First-principles data

Crystal; Symmetry; System; Theory; Result; measured
FePtCo6; P4/mmm; +1.8% shear strain between [001] and [100]; PBEsol; "density of states within about 0.2 eV of the Fermi level 1.182 states/eV per atom; spin polarisation near the Fermi level -60.15 %; largest spin moment on one atom 2.541 μB; energy relative to the unstrained cell 1.658 meV/atom; shear stress 2.653 GPa"; -
hexagonal boron nitride; -; -; HSE06; computed band gap 4.80 eV; band gap = 6.4 eV (hexagonal, approximate)